[r2SCAN and HSE06] Gd3Y5O12 (space group P1): highest polar longitudinal frequency = 617 cm-1